Simulation summary

We ran DFT (LDA) on IrPt₅ (space group C2/m) and found that its electronic DOS in a window of about ±0.2 eV centered on the Fermi energy is 1.575 states/eV per atom.